perovskite compound LaScO3, (001) epilayer, biaxial strain -2%, SG P21/m, pseudocubic a ≤ b, single domain, T = 0 K, const. strain by PBEsol (remark: not checked against measurements) -> mean static permittivity 29.6, static permittivity normal to the film 34.1, static permittivity along a 26.1, static permittivity along b 28.6, static permittivity along c 34.1
polar orthorhombic HfO2 (space group 29) with cation-site Gd at 6.25% and compensating O vacancies on 1.56% of the O sublattice, (111) film, +2% epitaxial strain, one Hf30Gd2O63 SQS supercell by LDA (remark: not checked against measurements) -> mean static permittivity (at fixed strain) 24.2, static permittivity normal to the film (at fixed strain) 23.0, mean optical permittivity 5.09, static permittivity along the long axis a (at fixed strain) 20.6, static permittivity along b (at fixed strain) 25.9, static permittivity along the polar axis c (at fixed strain) 26.3
N/F-substituted BaTiO3 in the perovskite structure (1 O-site N and 1 O-site F per 8 f.u.), stress-free monoclinic cell (Cm), most stable ordering examined, a ≤ b ≤ c in pseudocubic notation, constant-strain values for one domain at 0 K by r2SCAN+rVV10 with PBEsol's Born charges and ε∞ (remark: this method missed its lab check; functionals disagree over twofold along one direction; the cell is polar, so this may be a frozen ferroelectric's response) -> mean static permittivity 93.4, static permittivity along a 126, static permittivity along b 126, static permittivity along c 28.0
polar orthorhombic HfO2 (space group 29) with cation-site Lu at 6.25% and compensating O vacancies on 1.56% of the O sublattice, (001) film, 0% epitaxial strain, one Hf30Lu2O63 SQS supercell by r2SCAN+rVV10 (remark: not checked against measurements) -> mean static permittivity (at fixed strain) 20.7, static permittivity normal to the film (at fixed strain) 21.6, mean optical permittivity 4.67, static permittivity along the long axis a (at fixed strain) 18.5, static permittivity along b (at fixed strain) 22.1, static permittivity along the polar axis c (at fixed strain) 21.6
polar orthorhombic ZrO2 (space group 29) with cation-site B at 6.25% and compensating O vacancies on 1.56% of the O sublattice, 0 GPa, Zr30B2O63 quasirandom supercell, single configuration by r2SCAN+rVV10 -> mean static permittivity (at fixed strain) 23.7, static permittivity along the long axis a (at fixed strain) 20.5, static permittivity along b (at fixed strain) 24.0, static permittivity along the polar axis c (at fixed strain) 26.6
monoclinic (P21/c) ZrO2 with Y on 6.25% of the cation sites, Gd on 6.25% of the cation sites and compensating vacancies on 3.12% of the O sites, stress-free, one quasi-random Zr28Y2Gd2O62 cell by r2SCAN -> mean static permittivity (at fixed strain) 19.9, lowest principal static permittivity (at fixed strain) 17.2, middle principal static permittivity (at fixed strain) 20.5, highest principal static permittivity (at fixed strain) 22.1
ZrO2 with the monoclinic P21/c structure, Mg acceptors on 6.25% of the cation sublattice, O-site vacancies (3.12%) providing charge compensation, Zr30Mg2O62 SQS supercell, one configuration, matched to the polar phase's (001) plane at +2% biaxial strain, own lowest-energy orientation by r2SCAN+rVV10 (remark: not checked against measurements) -> mean static permittivity (at fixed strain) 18.8, static permittivity normal to the film (at fixed strain, with its long axis in the film's plane and its twofold axis in the film's plane) 20.5, mean optical permittivity 4.72, lowest principal static permittivity (at fixed strain) 16.4, middle principal static permittivity (at fixed strain) 19.5, highest principal static permittivity (at fixed strain) 20.5
perovskite CaHfO3, (001) film at +3% biaxial strain, space group P21/m, pseudocubic axes a ≤ b, single domain at 0 K and fixed strain by r2SCAN+rVV10 with PBEsol's Born charges and ε∞ (remark: not checked against measurements) -> mean static permittivity 50.2, static permittivity normal to the film 21.5, static permittivity along a 41.4, static permittivity along b 87.9, static permittivity along c 21.5
monoclinic ZrO2 of space group P21/c doped with Y at a 6.25% cation-site fraction and F at a 3.12% anion-site fraction, 0 GPa, Zr30Y2O62F2 quasirandom supercell, single configuration by PBEsol -> mean static permittivity (at fixed strain) 20.1, lowest principal static permittivity (at fixed strain) 16.7, middle principal static permittivity (at fixed strain) 21.2, highest principal static permittivity (at fixed strain) 22.5
polar o-phase of HfO2 (Pca2₁), +1% biaxial strain in the (111) plane of the film by r2SCAN+rVV10 (remark: not checked against measurements) -> mean static permittivity (at fixed strain) 21.8, static permittivity normal to the film (at fixed strain) 21.1, mean optical permittivity 4.73, static permittivity along the long axis a (at fixed strain) 19.3, static permittivity along b (at fixed strain) 23.9, static permittivity along the polar axis c (at fixed strain) 22.3
Ruddlesden-Popper Sr2TiO4 with Sr-site Pb substitution (x = 2/4 per formula unit), lowest arrangement found, stress-free, space group P-1, the ideal Ruddlesden-Popper cell's axes a ≤ b, single domain at 0 K and fixed strain by PBEsol (remark: the same calculation in r2SCAN+rVV10 missed its lab check) -> mean static permittivity 57.6, static permittivity along a 97.0, static permittivity along b 49.5, static permittivity along c 26.2
polar orthorhombic ZrO2 (space group 29) with cation-site Ga at 12.5% and compensating O vacancies on 3.12% of the O sublattice, (111) film, +2% epitaxial strain, one Zr28Ga4O62 SQS supercell by r2SCAN+rVV10 (remark: not checked against measurements; the polar phase is strongly distorted) -> mean static permittivity (at fixed strain) 29.7, static permittivity normal to the film (at fixed strain) 28.6, mean optical permittivity 4.85, static permittivity along the long axis a (at fixed strain) 20.1, static permittivity along b (at fixed strain) 30.4, static permittivity along the polar axis c (at fixed strain) 38.5
perovskite SrTiO3 with 1 Al for Ti and 1 Ta for Ti in 8 formula units, lowest arrangement found, stress-free, space group Pm, pseudocubic axes a ≤ b ≤ c, single domain at 0 K and fixed strain by r2SCAN+rVV10 with PBEsol's Born charges and ε∞ (remark: this method missed its lab check; functionals disagree over twofold along one direction; the cell is polar, so this may be a frozen ferroelectric's response; omits the quantum motion that keeps real SrTiO3 non-polar) -> mean static permittivity 178, static permittivity along a 100, static permittivity along b 102, static permittivity along c 331
Y/Nb co-doped tetragonal Hf0.5Zr0.5O2 (P42/nmc) with 12.5% Y and 12.5% Nb on the cation sites, 0 GPa, Hf12Zr12Y4Nb4O64 quasirandom supercell, single configuration by HSE06 (remark: the same calculation in r2SCAN+rVV10 missed its lab check) -> mean static permittivity (at fixed strain) 36.5, lowest principal static permittivity (at fixed strain) 22.4, middle principal static permittivity (at fixed strain) 41.7, highest principal static permittivity (at fixed strain) 45.3
polar orthorhombic Hf0.5Zr0.5O2 whose cation sites are 6.25% Y and 6.25% Sc, with 3.12% of the O sites vacant to compensate, 0 GPa, Hf14Zr14Y2Sc2O62 quasirandom supercell, single configuration by r2SCAN+rVV10 (remark: the polar phase is strongly distorted) -> mean static permittivity (at fixed strain) 36.6, static permittivity along the long axis a (at fixed strain) 21.2, static permittivity along b (at fixed strain) 31.4, static permittivity along the polar axis c (at fixed strain) 57.1
Ba-doped tetragonal (P42/nmc) ZrO2 with Ba on 3.12% of cation sites and compensating vacancies on 1.56% of O sites, Zr31BaO63 SQS supercell, one configuration, matched to the polar phase's (001) plane at -3% biaxial strain, own lowest-energy orientation by r2SCAN+rVV10 (remark: this method missed its lab check; functionals disagree widely) -> mean static permittivity (at fixed strain) 46.7, static permittivity normal to the film (at fixed strain, with its fourfold axis along the film's normal) 20.3, lowest principal static permittivity (at fixed strain) 20.2, middle principal static permittivity (at fixed strain) 54.6, highest principal static permittivity (at fixed strain) 65.4